DFT results

MACE-MPA-0 (machine-learned potential) gives neutral arsenic on the rhodium site (AsRh) (4-fold site) in MnRh6SiAs3 (space group P-6m2) (33-atom cell, chemical potentials of the pure elements) a formation enthalpy of 2.44 eV.
DFT-r2SCAN gives a La4Ag3Sn(100) slab (space group I4/mmm) (slab thickness = 5.4 Å) a calculated E_gap of 0.00 eV.
DFT-HSE06 gives Y5Si3 (space group Fmmm) an average DOS within approximately ±0.4 eV of the Fermi level of 0.814 states/eV per atom.
MACE-MPA-0+D3(BJ) (machine-learned potential) predicts that substitutional carbon on the zinc site (CZn) in ZnTe (space group F-43m) (1/16 substitution) has a substitutional energy of 5.37 eV.
DFT-PBEsol gives an Ir2PdGa3(101) slab (space group P4/mmm) (slab thickness = 14.0 Å) a work function φ of 4.45 eV.
DFT-HSE06 gives a SrCa2Te3(001) slab (space group Immm) (slab thickness = 6.8 Å) an ionization energy of 4.44 eV.
evGW0@PBEsol gives a two-dimensional structure of RhTeBr (space group P3m1) (1 monolayer) a calculated E_gap of 2.74 eV.
rev-vdW-DF2 predicts that neutral selenium on the arsenic site (SeAs) in Y4AsPSe2 (space group P2/m) (32-atom cell, chemical potentials of the pure elements) (remark: doubtful: it includes the strain energy of another functional's geometry) has a formation enthalpy of -0.40 eV.